Computed values

trigonal BP$_2$Sb (P3m1) by HSE06 -> calculated band-gap energy 0.00 eV
YGe3 (Cmcm) by r2SCAN -> calculated band-gap energy 0.00 eV
monoclinic SSe$_5$TiZr$_2$ (Cm), at a pressure of 1 GPa by HSE06+D3(BJ) -> calculated band-gap energy 0.30 eV
orthorhombic CdMgO$_2$ (Pmmn) by HSE06 -> calculated band-gap energy 2.35 eV